Computed values

## bilayer of GaSe-type Ga2SSe (S-Ga-Ga-Se from the bottom) on GaSe in AbbA BccB stacking, sites labeled bottom to top, uppercase for anions and lowercase for cations, strained to the same lattice parameter
HSE06 on r2SCAN+rVV10 geometries results
remark: not checked against measurements
energy of the top of the valence band measured from the vacuum level on the upper side, at 0.14 of the distance from Γ to K: -5.945 eV
wavefunction weight on layer 1 from the bottom at the valence band edge Ev: 63 %
wavefunction weight on layer 2 from the bottom at the valence band edge Ev: 37 %
conduction band edge at Γ with respect to the vacuum level above the slab: -3.461 eV
layer-projected weight of the conduction band minimum (CBM) on layer 1 from the bottom: 9 %
layer-projected weight of the conduction band minimum (CBM) on layer 2 from the bottom: 91 %

## parallel bilayer PbCl2 (CdI2 prototype) in the eclipsed AA stacking AbC AbC, stacking sequence read from the bottom up, capital letters denote anions
r2SCAN+rVV10 results
remark: not checked against measurements
K-point valence band edge referenced to the upper vacuum level: -7.497 eV
wavefunction weight on layer 1 from the bottom at the valence band edge Ev: 50 %
wavefunction weight on layer 2 from the bottom at the valence band edge Ev: 50 %
conduction band edge at Γ with respect to the vacuum level above the slab: -4.202 eV
layer-projected weight of the conduction band minimum (CBM) on layer 1 from the bottom: 50 %
layer-projected weight of the conduction band minimum (CBM) on layer 2 from the bottom: 50 %